Simulation summary

free-standing GeO$_2$(001) thin film (rutile, P42/mnm, 10 cation layers), 2×2 in-plane cell, uptake of 8 H$_2$O per face per 78 Å²
functional: r²SCAN+rVV10
remark: not checked against measurements
mean bond length in cation layer 1 (counted from the surface, mean of both faces): 1.883 Å
mean bond length in cation layer 2 (counted from the surface, mean of both faces): 1.888 Å
mean bond length in cation layer 3 (counted from the surface, mean of both faces): 1.889 Å
mean bond length in cation layer 4 (counted from the surface, mean of both faces): 1.887 Å
mean bond length in cation layer 5 (counted from the surface, mean of both faces): 1.887 Å

a free-standing (100) film of 6 cation layers cut from cubic (fluorite, Fm-3m) CeO2, at -2% biaxial strain, bare
functional: r²SCAN+rVV10
remark: not checked against measurements
mean bond length in cation layer 1 (counted from the surface, mean of both faces): 2.232 Å
mean bond length in cation layer 2 (counted from the surface, mean of both faces): 2.319 Å
mean bond length in cation layer 3 (counted from the surface, mean of both faces): 2.326 Å

Pbcn Hf$_{0.5}$Zr$_{0.5}$O$_2$ (100) slab in vacuum (6 cation layers), indices for lattice parameters 4.9, 5.7 and 5.2 Å, cation planes alternately Hf and Zr, ε$_{biaxial}$ = -3%, pristine surfaces
functional: r²SCAN+rVV10
remark: not checked against measurements; it may have no barrier to the lower form; only metastable
mean bond length in cation layer 1 (counted from the face with the higher vacuum level): 2.059 Å
mean bond length in cation layer 2 (counted from the face with the higher vacuum level): 2.132 Å
mean bond length in cation layer 3 (counted from the face with the higher vacuum level): 2.094 Å
mean bond length in cation layer 4 (counted from the face with the higher vacuum level): 2.096 Å
mean bond length in cation layer 5 (counted from the face with the higher vacuum level): 2.146 Å
mean bond length in cation layer 6 (counted from the face with the higher vacuum level): 2.074 Å